BNbTe in R-3m
functional: optB86b-vdW
D(E) averaged from about 0.2 eV below to about 0.2 eV above EF: 0.183 states/eV per atom

In₅N₄P in R3m, at p = 5 GPa
functional: WC
D(E) averaged from about 0.2 eV below to about 0.2 eV above EF: 0.062 states/eV per atom

HfPt2Se3Te3 in P3m1
functional: HSE06+D3(BJ)
D(E) averaged from about 0.2 eV below to about 0.2 eV above EF: 0.140 states/eV per atom

Ca₂GaLaN in P4/mmm
functional: r2SCAN
D(E) averaged from about 0.2 eV below to about 0.2 eV above EF: 0.972 states/eV per atom
free-carrier plasma energy averaged over all directions: 3.010 eV
in-plane Drude plasma frequency: 3.138 eV
intraband plasma energy for polarisation parallel to the c axis: 2.737 eV
orientation-averaged ρλ product: 17.61 10⁻¹⁶ Ω m²
basal-plane ρλ: 17.64 10⁻¹⁶ Ω m²

SSb₂Sc₃ in Immm, keeping the Sc₃As₂S lattice
functional: TPSS
D(E) averaged from about 0.2 eV below to about 0.2 eV above EF: 0.329 states/eV per atom

GaIr₃Sc₂ in R-3m, keeping the Y₂Ir₃Ga lattice
functional: SCAN+rVV10
D(E) averaged from about 0.2 eV below to about 0.2 eV above EF: 0.700 states/eV per atom

Pd2NiSi6 in P-3m1
functional: mBEEF
D(E) averaged from about 0.2 eV below to about 0.2 eV above EF: 0.298 states/eV per atom

AuGeTe₄ in C2/m, +2.4% biaxial strain in (010), no Poisson relaxation
functional: r2SCAN
D(E) averaged from about 0.2 eV below to about 0.2 eV above EF: 0.486 states/eV per atom
total energy per atom referenced to zero strain: 7.260 meV/atom
mean in-plane stress σ∥ (positive = tensile): 1.496 GPa

La₂OSn₂Y₂ in I4/mmm
functional: r2SCAN
D(E) averaged from about 0.2 eV below to about 0.2 eV above EF: 1.046 states/eV per atom

PtRh₄ in I4/m
functional: r²SCAN+rVV10
D(E) averaged from about 0.2 eV below to about 0.2 eV above EF: 1.358 states/eV per atom

ordered Ta₀.₅Nb₀.₅Mo₂ in P-3m1
functional: rSCAN
D(E) averaged from about 0.2 eV below to about 0.2 eV above EF: 0.491 states/eV per atom

BaCaFeO₅Sr in Imm2, at p = 8 GPa
functional: PBEsol+SOC
D(E) averaged from about 0.2 eV below to about 0.2 eV above EF: 0.376 states/eV per atom
maximum on-site orbital magnetic moment (absolute value): 0.059 μ_B

Al₂Ge₂Mg in P-3m1
functional: PBEsol
D(E) averaged from about 0.2 eV below to about 0.2 eV above EF: 0.180 states/eV per atom

TaRu3Al2 in P4/mmm, on the lattice of TaRu3In2
functional: PBEsol
D(E) averaged from about 0.2 eV below to about 0.2 eV above EF: 0.449 states/eV per atom

Ta2Co in I4/mcm, +2% biaxial strain in the (110) plane
functional: MS0
remark: doubtful: the average over energy may be far from the value at the Fermi level itself, and can even change the other way
D(E) averaged from about 0.2 eV below to about 0.2 eV above EF: 0.867 states/eV per atom

Hf₂NZr in Cmmm
functional: LDA (VWN)
D(E) averaged from about 0.2 eV below to about 0.2 eV above EF: 0.458 states/eV per atom
mean magnitude of the group velocity on the Fermi surface: 3.820 10⁵ m/s